DFT results

We ran HSE06 on r2SCAN geometries on an O atom (neighbours Ga at 1.84 Å (which has 4 O), Ga at 1.86 Å (4 O), Ga at 1.99 Å (4 O); H at 2.28 Å; 2.28 Å from the defect) at an O vacancy holding one H (charge +1; as H on metal; the missing O was bonded to 3 Ga; nearest metals Ga at 1.7 Å, Ga at 1.9 Å, Ga at 2.2 Å, In at 3.2 Å and Ga at 3.7 Å) in non-crystalline In-Ga oxide of metal composition In:Ga = 1:2 (remark: such values missed their lab check; a learned potential made the glass; includes a lasting rearrangement of the glass) and found that its quadrupole coupling C_Q of ¹⁷O is 6.37 MHz and its field-gradient asymmetry η is 0.21.

We ran HSE06 on r2SCAN geometries on an O atom (bonded to 1 In and 2 Ga; to 2 In and 2 Ga without the defect; 2.19 Å from the defect) at an O vacancy (charge +2; the missing O was bonded to 2 Ga and 1 Zn; nearest metals Ga at 2.0 Å, Ga at 2.3 Å, Ga at 2.6 Å, Zn at 2.7 Å and In at 3.4 Å) in amorphous In-Ga-Zn oxide (In:Ga:Zn = 1:4:1) (remark: such values missed their lab check; a learned potential made the glass; includes a lasting rearrangement of the glass) and found that its quadrupole coupling C_Q of ¹⁷O is 6.03 MHz.

When an O atom (bonded to 1 In, 1 Ga and 2 Zn; 3.99 Å from the defect) at an O vacancy with one H 2.2 Å away (charge -1; as H on metal; the missing O was bonded to 1 In, 1 Ga and 2 Zn; the metals nearest to the vacant site are Ga at 1.7 Å, Zn at 1.8 Å, Zn at 2.3 Å, In at 2.4 Å and Zn at 2.9 Å) in a-InGaZnO4 (cooling rate 3 K/ps) is calculated with r2SCAN meta-GGA (remark: such values missed their lab check; a learned potential made the glass; metals trap two of the electrons, and in HSE06 such forms are almost never as stable as charge +1), the quadrupole coupling C_Q of ¹⁷O is 1.77 MHz and the field-gradient asymmetry η is 0.58.

We ran HSE06 on r2SCAN geometries on an O atom (bonded to 3 In and 1 Zn; 3.78 Å from the defect) at interstitial H (charge -1; as H on metal; nearest metals Zn at 1.6 Å, In at 1.9 Å, In at 2.3 Å, Zn at 3.0 Å and Zn at 3.5 Å) in amorphous oxide with a metal composition of In:Ga:Zn = 3:1:1 (remark: such values missed their lab check; a learned potential made the glass; usually not the lowest form at this charge) and found that its quadrupole coupling C_Q of ¹⁷O is -1.70 MHz.